Simulation summary

Q: What does r2SCAN+rVV10 give for the reaction MoO2Cl2 → MoO2Cl* + Cl* at a full inhibitor layer of diethyl sulfide (bound by Et2S → C2H5S* + C2H5*; 2.6 per nm²) on bare Mo(110) slab (simulation cell cross-section 1.54 nm²) (remark: not checked against measurements; the inhibitors move aside, over an unknown barrier)?
A: The energy of the adsorbed products relative to the separated reactants is -3.49 eV.

Q: What does optB88-vdW//rev-vdW-DF2 give for the dissociation of adsorbed CCHCHCHC to adsorbed CHCHCHC and C on the Ru(0001) surface with atomic oxygen preadsorbed at a coverage of 9.8 nm⁻² (cell cross-section 1.02 nm^2) (remark: not checked against measurements)?
A: The reaction energy at infinite separation of the adsorbed species is 1.71 eV.